- Ir4Zn4Cr [Cm, #8]: PBEsol (remark: doubtful: the cell and its end members may not have kept one structure) formation energy referenced to the I4/mmm phases of CrIr8 and CrZn8 -66.06 meV per atom